Sr3Ni2P3 (space group Cmcm) by r2SCAN meta-GGA -> Re ε_r at 633 nm wavelength 5.7, Im(ε) at 633 nm 11
Ta4Nb3W (space group Pmna) by r2SCAN meta-GGA -> Re ε_r at 633 nm wavelength -0.90, Im(ε) at 633 nm 14